DFT results

HSE06 on r²SCAN geometries run on a-InGaZnO4 at a low density of 5.53 g/cm³, O atom (bonded to 1 In and 2 Ga; 3.63 Å from the defect) at an O vacancy holding two H (charge 0; as two H on metals; the missing O was bonded to 2 In, 1 Ga and 1 Zn; nearest metals Ga at 1.7 Å, Zn at 2.1 Å, In at 2.5 Å, In at 2.8 Å and Ga at 2.9 Å) (remark: such values missed their lab check; a learned potential made the glass) finished: C_Q(¹⁷O) = 5.73 MHz